When the Heusler Ni2MnSn (110) surface (space group #225) (4.2 Å film) is calculated with PBEsol, the nearest-neighbor distance averaged over all atoms is 2.474 Å, the film thickness t from the outermost nuclear positions is 2.613 Å and the minimum nearest-neighbour distance is 2.431 Å.

When a 2D sheet of CdI2-type platinum diselenide (1 layer) is calculated with PBE+D3(BJ), the nearest-neighbor distance averaged over all atoms is 2.517 Å, the vertical distance between the top and bottom atoms is 2.657 Å and the a-axis length is 3.703 Å.

When the As2 Ir2 La1 (100) surface (space group #129) (6.5 Å film) is calculated with PBE, the nearest-neighbor distance averaged over all atoms is 2.600 Å, the film thickness t from the outermost nuclear positions is 4.779 Å and the minimum nearest-neighbour distance is 2.416 Å.

When a thin film exposing the (110) face of Nb (niobium metal) (about 12 Å thick, with Ag for the outermost Nb) is calculated with PBE, the nearest-neighbor distance averaged over all atoms is 2.837 Å, the vertical distance between the top and bottom atoms is 9.307 Å and the nearest-neighbour distance from a substitution site to the rest of the slab is 2.888 Å.

When the Pb1 Sn1 Te2 (11-20) surface (space group #166) (9.2 Å film) is calculated with PBE, the nearest-neighbor distance averaged over all atoms is 3.014 Å, the film thickness t from the outermost nuclear positions is 7.107 Å and the minimum nearest-neighbour distance is 2.989 Å.

We ran rev-vdW-DF2 on a sheet of CuSnO2 (space group P4mm) (1 layer) and found that its nearest-neighbor distance averaged over all atoms is 2.018 Å, its vertical distance between the top and bottom atoms is 1.568 Å and its a-axis length is 3.810 Å.

We ran PBEsol on the L11 NiCu (11-20) surface (4.9 Å film) and found that its nearest-neighbor distance averaged over all atoms is 2.392 Å, its film thickness t from the outermost nuclear positions is 3.642 Å and its minimum nearest-neighbour distance is 2.367 Å.

When a sheet of SnPbO2 (space group P4/nmm) (2 layers) is calculated with rev-vdW-DF2, the nearest-neighbor distance averaged over all atoms is 2.279 Å, the vertical distance between the top and bottom atoms is 7.607 Å and the mean interlayer d-spacing is 5.266 Å.

We ran PBE on the Al1 As2 Ga2 Sb1 (100) surface (space group #44) (6.3 Å film) and found that its nearest-neighbor distance averaged over all atoms is 2.529 Å, its film thickness t from the outermost nuclear positions is 4.923 Å and its minimum nearest-neighbour distance is 2.475 Å.

We ran PBE on the (11-20) surface of InAl2Sb3 (space group P3m1) (6.7 Å film) and found that its nearest-neighbor distance averaged over all atoms is 2.711 Å, its film thickness t from the outermost nuclear positions is 5.286 Å and its minimum nearest-neighbour distance is 2.669 Å.

When the (010) surface of OsPtO4 (space group Cmmm) (9.7 Å film) is calculated with PBE, the nearest-neighbor distance averaged over all atoms is 1.989 Å, the film thickness t from the outermost nuclear positions is 8.874 Å and the minimum nearest-neighbour distance is 1.941 Å.

We ran PBEsol on the (010) surface plane of Ta2O5 (tantalum(V) oxide) (space group #65) (19.5 Å film) and found that its nearest-neighbor distance averaged over all atoms is 1.933 Å, its film thickness t from the outermost nuclear positions is 17.52 Å and its minimum nearest-neighbour distance is 1.880 Å.